crystal	symmetry	functional	remark	result
CdZnSc4O8	F-43m	DFT-PBE	-	m_e* 0.40 m_0
RuFe	Pm-3m	DFT (LDA)	without LO-TO splitting	top zone-centre optical mode 187 cm-1